{"formula": "TiN(001)/a-HfO2/TiN(001) stack with 5.2 extra O atoms per nm²", "case": "Hf atom (bonded to 7 O at 2.02 to 2.32 Å; 3.1 Å from the defect's centre; 3.1 Å into the amorphous HfO2 from the electrode's outer plane) at Al on N's site (0.7 Å outside the electrode's outer plane) in a stack", "xc": "PBEsol ΔSCF on r²SCAN geometries", "remark": "atoms' shifts narrowly missed their lab check; one small model of the interface; the stack has a lower, rebuilt form; includes a wider rearrangement of the stack; atoms move off their sites; the oxide's binding energies are probably too high", "Hf 4f binding-energy shift from gaseous HfF4 (Fermi-level reference for the solid, vacuum-level reference for the gas) [eV]": -8.64}